{"compound": "tetragonal La₂HfN₃", "space_group": "P4/nmm, #129", "method": "r2SCAN", "theoretical E_g [eV]": 0.00}